Simulation summary

transition-state theory on HSE06-D3(BJ)//r²SCAN+rVV10 predicts that the reaction acetone → C3H6O* (in which the surface's O-Si bond parts) on a-SiO2 (4.1 OH/nm²) (1.45 nm² supercell, gas pressure 10 Pa) (remark: r2SCAN+rVV10 missed its lab check on sticking probabilities; one patch of a glass that a learned potential made; the slab has a lower form; with estimated vibrations) has a log10 of the site-normalised net rate (s⁻¹) at 150 °C, parallel reactions not considered of -14.9, a log10 of the site-normalised net rate (s⁻¹) at 250 °C, parallel reactions not considered of -12.1, a log10 of the site-normalised net rate (s⁻¹) at 350 °C, parallel reactions not considered of -10.5 and a log10 of the site-normalised net rate (s⁻¹) at 450 °C, parallel reactions not considered of -9.3.